Relaxed structures from a DFT study of atomic N adsorbed on hydroxylated α-Al2O3(1-102), with 4.1 terminal OH and 4.1 bridging OH per nm²

They can include metastable forms and reference structures, such as a clean host or a free molecule. Learned potentials proposed many of the starting structures, and made any amorphous part.

A slab (Al60H20O100), relaxed in r2SCAN+rVV10 with the first 65 atoms held:
180
Lattice="10.7983 0 0 0.6738 11.2722 0 0 0 30" pbc="T T F"
H 9.309 0.597 5
H 5.128 2.852 5.002
H 0.938 5.106 5
H 7.551 7.364 5.001
H 3.372 9.616 5.002
O 9.184 0.006 5.743
O 5 2.26 5.744
O 0.815 4.515 5.743
O 7.428 6.771 5.744
O 3.245 9.024 5.744
H 6.199 1.309 6.363
H 2.016 3.564 6.362
H 8.631 5.818 6.363
H 4.444 8.073 6.362
H 11.059 10.328 6.363
O 6.59 0.655 7.027
O 2.405 2.909 7.026
O 9.019 5.164 7.027
O 4.834 7.418 7.027
O 0.65 9.673 7.026
O 1.938 0.255 7.116
O 8.552 2.51 7.116
O 4.368 4.764 7.116
O 10.981 7.018 7.116
O 6.796 9.273 7.116
Al 8.48 0.653 7.254
Al 4.296 2.907 7.255
Al 10.91 5.162 7.255
Al 6.725 7.416 7.255
Al 2.541 9.671 7.255
Al 1.013 1.689 7.575
Al 7.627 3.944 7.575
Al 3.443 6.198 7.575
Al 10.056 8.452 7.575
Al 5.872 10.707 7.576
O 10.252 0.896 8.113
O 4.387 1.123 8.067
O 6.068 3.151 8.114
O 0.202 3.378 8.067
O 1.883 5.405 8.114
O 6.816 5.633 8.067
O 8.497 7.659 8.114
O 2.631 7.887 8.067
O 4.312 9.914 8.114
O 9.245 10.141 8.067
Al 2.867 0.288 8.807
Al 9.481 2.543 8.807
Al 5.297 4.797 8.807
Al 1.112 7.052 8.807
Al 7.726 9.306 8.807
Al 6.195 1.466 8.877
Al 2.01 3.721 8.877
Al 8.624 5.976 8.878
Al 4.439 8.23 8.877
Al 11.053 10.484 8.877
O 7.992 1.322 9.22
O 1.819 1.793 9.235
O 3.807 3.576 9.22
O 8.433 4.047 9.235
O 10.421 5.831 9.22
O 4.249 6.301 9.235
O 6.236 8.085 9.22
O 10.862 8.556 9.235
O 2.051 10.34 9.22
O 6.678 10.811 9.236
O 5.499 1.727 10.546
O 10.091 2.152 10.543
O 5.919 4.417 10.531
O 1.726 6.666 10.54
O 8.344 8.916 10.541
O 4.144 11.164 10.525
O 1.301 3.978 10.559
O 7.925 6.228 10.564
O 3.736 8.486 10.563
O 10.352 10.737 10.561
Al 8.597 0.921 10.902
Al 1.101 2.06 10.932
Al 4.402 3.177 10.896
Al 7.726 4.31 10.933
Al 11.015 5.439 10.905
Al 3.535 6.569 10.932
Al 6.83 7.685 10.901
Al 10.159 8.83 10.935
Al 2.648 9.949 10.906
Al 5.95 11.069 10.91
O 7.105 0.092 11.63
O 1.224 0.346 11.599
O 2.912 2.351 11.624
O 7.849 2.598 11.627
O 9.527 4.599 11.642
O 3.659 4.856 11.612
O 5.342 6.859 11.631
O 10.274 7.115 11.619
O 1.161 9.116 11.642
O 6.094 9.36 11.611
Al 3.007 0.642 12.323
Al 6.363 1.762 12.329
Al 9.66 2.883 12.333
Al 2.151 4.022 12.339
Al 5.475 5.15 12.295
Al 1.289 7.404 12.319
Al 4.586 8.548 12.345
Al 7.907 9.65 12.302
Al 8.79 6.273 12.35
Al 11.23 10.796 12.368
O 4.842 0.516 12.613
O 9.45 0.973 12.706
O 0.662 2.79 12.72
O 5.289 3.239 12.653
O 7.278 5.046 12.721
O 1.077 5.491 12.687
O 3.096 7.309 12.713
O 7.697 7.732 12.687
O 9.713 9.565 12.718
O 3.522 10.005 12.718
O 2.329 0.903 13.991
O 8.912 3.139 14.03
O 2.746 3.652 14.01
O 4.76 5.404 14.003
O 9.382 5.877 14.039
O 0.587 7.677 14.013
O 5.199 8.133 14.023
O 7.172 9.919 14.009
O 6.931 1.292 14.057
O 1.022 10.417 14.06
Al 5.373 0.113 14.28
Al 4.519 3.502 14.286
Al 8.736 1.22 14.389
Al 0.389 5.74 14.375
Al 3.713 6.931 14.44
Al 6.976 7.945 14.35
Al 10.365 9.186 14.439
Al 1.343 2.35 14.477
Al 7.884 4.649 14.458
Al 2.865 10.386 14.461
O 4.697 1.785 14.825
O 0.506 4.059 15.145
O 7.11 6.282 15.14
O 8.824 8.309 15.148
O 10.527 1.581 15.233
O 6.353 3.81 15.247
O 2.197 6.102 15.178
O 2.964 8.608 15.171
O 9.529 10.811 15.152
O 4.699 10.615 15.258
Al 8.038 9.919 15.618
Al 9.75 3.255 15.68
Al 5.533 5.487 15.684
Al 1.4 7.792 15.672
Al 6.282 2.049 15.946
Al 2.261 4.327 15.997
Al 8.914 6.536 15.979
Al 4.714 8.803 16.012
Al 11.344 11.076 16.043
Al 3.488 1.24 16.111
O 2.224 2.483 16.141
O 8.818 4.684 16.145
O 4.641 6.941 16.129
O 11.256 9.213 16.145
O 4.147 4.27 16.222
O 10.791 6.558 16.215
O 6.63 8.781 16.215
O 6.449 0.096 16.262
O 8.219 2.046 16.252
O 2.447 11.109 16.284
H 4.395 3.449 16.796
H 8.602 1.4 16.912
H 0.39 5.913 16.89
H 7.025 8.118 16.878
H 2.791 10.446 16.936
H 6.483 11.229 16.979
O 4.88 1.917 17.166
O 9.909 0.423 17.532
O 1.572 4.994 17.508
O 8.205 7.207 17.482
O 4.142 9.458 17.564
H 1.485 4.424 18.272
H 8.115 6.649 18.255
H 4.056 8.873 18.317
H 10.536 11.133 18.306
